DFT results

hybrid DFT (HSE06) predicts that interstitial Ta in Al4Sb3As [P-43m] (an ordered alloy) (remark: a lower state may be missing; this method missed its lab check) has a maximum stable charge state of 2 e and a lowest stable charge state of 0.00 e.
DD-RSH-CAM predicts that a Sr dopant on a Ga site (Sr_{Ga}) in ordered Ga0.875Al0.125As [F-43m] (ordered alloy, 24g site, CN = 4 (As), mean bond 2.46 Å) (remark: a further charge may be stable; this method missed its lab check) has a maximum stable charge state of 0.00 e and a lowest stable charge state of -1 e.
DD-RSH-CAM predicts that a Ba dopant on a Li site (Ba_{Li}) in ferroelectric LiNbO3 (remark: a further charge may be stable; this method missed its lab check) has a maximum stable charge state of 1 e and a lowest stable charge state of 0.00 e.
hybrid DFT (HSE06) gives P on O's site in HfZrO4 [P-1] (an ordered alloy, on the 2i site with 1 Hf + 2 Zr + 1 O neighbours at a mean 2.20 Å) (remark: not checked against measurements) a maximum stable charge state of 7 e.
dielectric-dependent range-separated hybrid r²SCAN gives the F_S defect in freestanding single-layer 2H-WS2 at −2% biaxial strain a highest stable charge state of 1 e and a most negative stable charge state of -1 e.
r²SCAN+rVV10 with HSE06 band edges gives Si on Pb's site in rock-salt PbSe [Fm-3m] (remark: this method missed its lab check) a maximum stable charge state of 2 e and a lowest stable charge state of 0.00 e.
r²SCAN with HSE06 band edges gives a Ta dopant on a Sc site (Ta_{Sc}) in cubic Sc2O3 [Ia-3] (24d site, 6-fold O coordination, mean distance 2.12 Å) a maximum stable charge state of 2 e.
r²SCAN with HSE06 band edges gives a Mo interstitial (Mo_{i}) in Si2CN4 [Aea2] (remark: a lower state may be missing) a maximum stable charge state of 3 e.
r²SCAN with HSE06 band edges predicts that potassium incorporated on the zinc sublattice in sphalerite (zinc sulfide) (remark: this method missed its lab check) has a maximum stable charge state of 1 e and a lowest stable charge state of -1 e.
DD-RSH-CAM predicts that a Cu interstitial (Cu_{i}) in ordered In0.5Al0.5P [P-4m2] (remark: a lower state may be missing; this method missed its lab check) has a maximum stable charge state of 1 e and a lowest stable charge state of 0.00 e.
hybrid DFT (HSE06) predicts that interstitial K in rhombohedral Sb2Te3 [R-3m] (remark: a lower state may be missing; this method missed its lab check) has a maximum stable charge state of 1 e and a lowest stable charge state of 0.00 e.
r²SCAN+rVV10 with HSE06 band edges predicts that a Te dopant on an As site (Te_{As}) in ordered AlSb0.5As0.5 [P-4m2] (alloy with ordered site occupancies) (remark: a further charge may be stable; this method missed its lab check) has a maximum stable charge state of 1 e and a lowest stable charge state of 0.00 e.
r²SCAN with HSE06 band edges predicts that a Pt interstitial (Pt_{i}) in LiNbO3-type LiTaO3 (remark: a lower state may be missing; a further charge may be stable; the carriers may be the host's own; a charge may not be stable; the guest may have taken a host atom's site) has a maximum stable charge state of 6 e.
hybrid DFT (HSE06) gives a Li dopant on a Ge site (Li_{Ge}) in ordered GeSe0.25S0.75 [P-1] (ordered alloy, Wyckoff position 2i, coordinated by 3 S at an average distance of 2.44 Å) (remark: not checked against measurements) a maximum stable charge state of 0.00 e and a lowest stable charge state of -1 e.
DD-RSH-CAM predicts that an Au dopant on an In site (Au_{In}) in ordered In0.75Al0.25As [P-43m] (alloy with ordered site occupancies) has a maximum stable charge state of 0.00 e.
hybrid DFT (HSE06) predicts that a Na interstitial (Na_{i}) in rhombohedral Bi2Se3 (remark: a lower state may be missing; this method missed its lab check) has a maximum stable charge state of 1 e and a lowest stable charge state of 0.00 e.
hybrid DFT (HSE06) predicts that Er on Cd's site in wurtzite CdSe [P63mc] (remark: a further charge may be stable; this method missed its lab check) has a maximum stable charge state of 1 e and a lowest stable charge state of 0.00 e.
hybrid DFT (HSE06) predicts that Pd on Hf's site in 1T-HfS2 [P-3m1] (remark: a further charge may be stable) has a maximum stable charge state of 0.00 e.
hybrid DFT (HSE06) gives a Li interstitial (Li_{i}) in InN (remark: a lower state may be missing; this method missed its lab check) a maximum stable charge state of 1 e and a lowest stable charge state of 0.00 e.
hybrid DFT (HSE06) gives a P interstitial (P_{i}) in ordered Mg0.125Zn0.875Se [F-43m] (alloy with ordered site occupancies) (remark: a lower state may be missing; the guest may have taken a host atom's site; a further charge may be stable; this method missed its lab check) a maximum stable charge state of 3 e.
hybrid DFT (HSE06) predicts that Rh on Zn's site in MgZnO2 [Pmc21] (an ordered alloy) has a maximum stable charge state of 2 e and a lowest stable charge state of 0.00 e.
DD-RSH-CAM gives an Er dopant on a Hf site (Er_{Hf}) in HfO2 [P4_2/nmc] (remark: this method missed its lab check) a maximum stable charge state of 1 e and a lowest stable charge state of -1 e.
DD-RSH-CAM predicts that a Ti interstitial (Ti_{i}) in ordered Mg0.25Zn0.75Se [P-43m] (alloy with ordered site occupancies) (remark: a lower state may be missing; a further charge may be stable; this method missed its lab check) has a maximum stable charge state of 3 e and a lowest stable charge state of 0.00 e.
hybrid DFT (HSE06) gives a W dopant on a Be site (W_{Be}) in alpha-BeO (remark: a further charge may be stable) a maximum stable charge state of 4 e and a lowest stable charge state of -4 e.